DFT results

At the HSE level, the Hᵢ–Hᵢ pair in zircon-type ZrSiO₄ (charge -1, spin 1/2, about C1 symmetry, nucleus: H with 1 H at 0.74 Å and 1 Zr at 2.29 Å, part of the defect, 2.74 Å from the atom with the most spin) (remark: this charge is never the stable one) shows an isotropic component of the ¹H hyperfine tensor of 19.0 MHz, a ¹H anisotropic hyperfine constant b (A∥ = a + 2b) of -3.68 MHz, a N↑ − N↓ in the atom's Voronoi cell of 0.030 electrons and a net s-electron spin within the atom's projector augmented-wave sphere of 0.005 electrons.